Computed values

orthorhombic La$_2$CeO$_5$ in Pnma, no. 62 | r2SCAN | average volume per atom 15 A^3/atom